Simulation summary

Within DFT-HSE06, RbInGe2Te6 [No. 1] is found to have a calculated minimum direct energy gap of 1.69 eV.